chlorinated α-Al2O3(0001) (5.1 terminal Cl/nm², 5.1 bridging OH/nm²), surface O atom (bonded to 3 Al, and to Si of the adsorbate; 2.8 Å below the adsorbate-free surface's top heavy atom; one of 2 alike) beside the adsorbed product of the step O-H* + SiH2(NEt2)2 → O-SiH2(NEt2)* + HNEt2, coverage 0.73 per nm² by r2SCAN+rVV10 (remark: the product may have lower forms) => d_min(O–Al) 1.89 angstrom, O-Al bond length (max) 2.04 angstrom, O(surface)-Si(adsorbate) bond distance 1.81 angstrom